Compound	Space group	System	Method	Result
rhombohedral Pb$_2$GaHg$_2$Pt	R$\bar{3}$m	-	r2SCAN meta-GGA	average DOS within approximately ±0.4 eV of the Fermi level 0.353 states/eV per atom
Y2Al2GeSi	Amm2	(010) surface, 8.0 Å film	SevenNet-0 (machine-learned potential)	E$_{surf}$ 1.05 J/m^2
orthorhombic TlAgSe	Pnma	As atom occupying a Se lattice site, sublattice concentration 1/8	DFT (PBE)	lattice parameter a 8.537 Å; lattice parameter b 4.648 Å; unit-cell parameter c 7.657 Å; average distance from the impurity site to the 3 nearest atoms 2.635 Å; lattice volume change on a per-atom basis -0.301 %
trigonal HfSeTe	P3m1	neutral Se-site vacancy (site 3 of 3), supercell of 36 atoms	PBE+D3(BJ)	average DOS within approximately ±0.4 eV of the Fermi level 0.346 states/eV per atom